Calculated properties

[PBE] kieserite-type ZnH2SeO5: m_e* = 0.49 m_0
[PBE] ZrHf3O8 (space group I-42m): m_e* = 0.88 m_0
[non-SCC DFTB+LJ (tight binding)] 3R-MoS2 (space group R3m), sheet, 2 layers: m_e* = 0.60 m_0
[PBEsol] CsO (space group Immm): m_e* = 0.56 m_0
[r2SCAN] SnGeSe4 (space group C2/m) (remark: doubtful: the gap is so narrow that the bands may be inverted): m_e* = 0.27 m_0
[AM05] Cs2SiCl3F3 (space group Fmm2): m_e* = 0.58 m_0
[PBEsol] Al4AsP3 (space group P-43m): m_e* = 0.29 m_0
[optB88-vdW] Pb2RbAsBr2 (space group P-6m2) (remark: doubtful: the gap is so narrow that the bands may be inverted): m_e* = 0.15 m_0
[rev-vdW-DF2] Mo2SeTe3 (space group Pmn21): m_e* = 0.54 m_0
[r2SCAN+D3(BJ)] ZrHf4Se10 (space group C2/m), 2D form, thickness of 2 layers (remark: doubtful): m_e* = 0.40 m_0
[PW91] InScN2 (space group P3m1): m_e* = 0.20 m_0
[LAK] BiSbS3, sheet: m_e* = 0.19 m_0
[PBE] LuLaO3 (space group P3m1) (remark: doubtful): m_e* = 1.30 m_0
[PBE+D3(BJ)] TiHfN2Br2 (space group P21/m) (remark: doubtful): m_e* = 0.47 m_0
[r2SCAN] BiCs3As2F18 (space group P-3) (remark: doubtful): m_e* = 3.55 m_0
[r2SCAN] Y2LuLaO6 (space group Cm) (remark: doubtful): m_e* = 1.45 m_0
[PBEsol] Ta2AgNaCs4S8 (space group F222): m_e* = 1.98 m_0
[PBE] CdMg5Te5Se (space group P31m): m_e* = 0.16 m_0
[PBEsol] Ti3SrBa2O9 (space group Cmmm): m_e* = 0.56 m_0
[r2SCAN] Pt2K3CsC4 (space group P3m1): m_e* = 0.31 m_0
[r2SCAN] Zr2Si2SO7 (space group Cm): m_e* = 1.86 m_0
[LDA] In2AlGaO6 (space group R3): m_e* = 0.23 m_0
[PBEsol] InAl2P2As (space group P3m1): m_e* = 0.34 m_0
[PBE+D3(BJ)] GeP (space group C2/m): m_e* = 0.26 m_0